Computed values

When MgCdPI (P3m1) (under -1% of biaxial strain in the (0001) plane (on the ordered crystal's own axes)) is calculated with HSE06, the calculated widest gap near the Fermi level is 1.126 eV and the calculated gap between filled and empty levels is 1.126 eV.